First-principles data

Formula; System; Method; Remark; Result
a-InGaZnO (In:Ga:Zn = 1:3:6); O atom (bonded to 1 In, 1 Ga and 2 Zn at 1.85 to 2.30 Å), defect-free quenched configuration #7; LAK on r²SCAN geometries; "such values missed their lab check; a learned potential made the glass"; ¹⁷O quadrupolar coupling constant C_Q -3.82 MHz
amorphous In-Ga mixed oxide with a molar In-to-Ga ratio of 1:5; "O atom (bonded to 1 In and 2 Ga; 3.20 Å from the defect) at interstitial H (charge -1; as H on metal; nearest metals Ga at 1.6 Å, Ga at 2.3 Å, Ga at 2.4 Å, Ga at 2.8 Å and Ga at 3.0 Å)"; r2SCAN meta-GGA; "such values missed their lab check; a learned potential made the glass; usually not the lowest form at this charge"; "¹⁷O quadrupolar coupling constant C_Q 5.59 MHz; quadrupole asymmetry parameter η 0.75"